Computed values

## V2Rh9Zn (space group P4/mmm)
DFT (r2SCAN) results
bulk modulus: 256 GPa

## Ca3Ni4In2 (space group C2/m)
DFT (r2SCAN) results
elastic stiffness C11: 84.1 GPa
elastic stiffness C12: 43.5 GPa
elastic stiffness C13: 40.0 GPa
elastic stiffness C22: 123 GPa
elastic stiffness C23: 73.8 GPa
elastic stiffness C33: 103 GPa

## Ti2Rh9Zn (space group P4/mmm)
DFT (r2SCAN) results
CIE 1976 lightness: 85
colour parameter a*: 3
b* coordinate in CIELAB colour space: 1
chroma in the CIE L*a*b* colour space: 3

## SrEr2Se4 (space group Pnma)
r2SCAN+rVV10 results
m*_DOS (electrons): 0.55 m_0
N_C (300 K): 1e+19 cm⁻³
energy distance from the lowest conduction band to the next: 0.27 eV
hole eff. mass: 0.70 m_0
hole DOS effective mass: 1.1 m_0
effective density of states for holes at T = 300 K: 3e+19 cm⁻³